Calculated properties

formula  space group  system  functional  remark  E$_{surf}$ [J/m^2]
(100)-oriented La$_2$Co$_2$O$_3$Se$_2$ surface  I4/mmm  4.0 Å thick film  PET-OMat-S (machine-learned potential)  not the ground state  0.60
TiSi (titanium silicide)  Cmmm  (100) surface plane, 3.6 Å thick film  MACE-MPA-0 (machine-learned potential)  -  1.68
SrAg$_2$AlSb (strontium silver aluminum antimonide)  I4mm  (100) surface plane, 8.9 Å thick film  PET-OMat-S (machine-learned potential)  -  0.64
(10$\bar{1}$0)-oriented NiAs-type NiBi surface  -  10.9 Å thick film  DFT-LDA  -  1.10
(111)-oriented Cs$_2$TeCl$_6$ surface  Fm$\bar{3}$m  17.4 Å thick film  PET-MAD-S 1.6 (machine-learned potential)  -  0.09
L10 FePt  P4/mmm  (101) surface, 13.1 Å film  MEAM (force field)  -  2.32
NbP (niobium phosphide)  I4$_1$md  (110) surface plane, 4.7 Å thick film  r²SCAN  -  2.08
WTiC2  R-3m  (10-10) surface, 3.5 Å film  PET-OMAD-S (machine-learned potential)  -  2.90
(010)-oriented SnGe$_4$STe$_4$ surface  Cm  4.2 Å thick film  WC  doubtful: it includes the strain energy of another functional's geometry  0.28
(001)-oriented wolframite InTaO$_4$ surface  -  7.8 Å thick film  MACE-MPA-0+D3(BJ) (machine-learned potential)  -  1.56
CdAl intermetallic  R$\bar{3}$m  (10$\bar{1}$0) surface plane, 6.0 Å thick film  GGA-PBEsol  -  0.75
Nb2AsP  Imm2  (010) surface, 3.4 Å film  GGA-PBE  -  1.79
La$_2$Pd$_4$CdPb intermetallic  P$\bar{3}$m1  (10$\bar{1}$0) surface plane, 4.0 Å thick film  GGA-PBE  doubtful: it includes the strain energy of another functional's geometry  1.14
rock-salt MgSe  Fm-3m  (110) surface, 9.7 Å film  GGA-PBEsol  -  0.85
NbO$_2$ (niobium oxide)  C2/m  (001) surface plane, 6.3 Å thick film  GGA-PBEsol  -  1.02
(11$\bar{2}$0)-oriented In$_2$PSb surface  R3m  6.6 Å thick film  PET-OMAD-S (machine-learned potential)  -  0.49
(110)-oriented B3 AlAs surface  -  16.2 Å thick film  PBE+D4  doubtful: it includes the strain energy of another functional's geometry  0.94
Ti$_2$CoCu intermetallic  P2$_1$/m  (010) surface plane, 9.0 Å thick film  DFT-LDA  -  2.43
(11$\bar{2}$0)-oriented CuPt-ordered InGaP$_2$ surface  -  8.1 Å thick film  GGA-PBEsol  doubtful: it includes the strain energy of another functional's geometry  0.71
AlNbO$_4$ (aluminum niobium oxide)  Pbcn  (010) surface plane, 5.6 Å thick film  r²SCAN  -  0.85
(001)-oriented FeSi-type ReSi surface  -  9.5 Å thick film  GGA-PBE  doubtful: it includes the strain energy of another functional's geometry  2.45
BaAgBi intermetallic  P6$_3$/mmc  (11$\bar{2}$0) surface plane, 7.4 Å thick film  r²SCAN  -  0.68
MgSnAs$_2$ (magnesium tin arsenide)  R3m  (11$\bar{2}$0) surface plane, 6.5 Å thick film  GGA-PBE  -  0.51
TiAl  Pmmm  (110) surface, 9.5 Å film  GGA-PBEsol  -  1.59
FeNiB$_2$ (iron nickel boride)  Amm2  (010) surface plane, 8.6 Å thick film  GGA-PBEsol  -  3.30
(11$\bar{2}$0)-oriented In$_2$Al$_3$P$_3$As$_2$ surface  R3m  8.1 Å thick film  PET-MAD-S 1.6 (machine-learned potential)  -  0.78
Cs$_2$RbI$_3$ (cesium rubidium iodide)  I4/mmm  (110) surface plane, 3.8 Å thick film  GGA-PBEsol  -  0.09
Mn$_3$Zn$_2$Al intermetallic  P4/mmm  (110) surface plane, 7.8 Å thick film  AM05  doubtful: it includes the strain energy of another functional's geometry  2.31
(110)-oriented B2 WMo surface  -  13.5 Å thick film  PET-MAD-S 1.6 (machine-learned potential)  -  3.23
TaNbGa$_6$ intermetallic  C2/m  (010) surface plane, 3.8 Å thick film  PET-MAD-S 1.6 (machine-learned potential)  -  1.63
ilmenite-type ZnSnO3  R-3  (0001) surface, 9.4 Å film  PBEsol+D3(BJ)  doubtful: it includes the strain energy of another functional's geometry  1.06
MgCd2ZnS4  P3m1  (11-20) surface, 8.0 Å film  GGA-PBEsol  -  0.41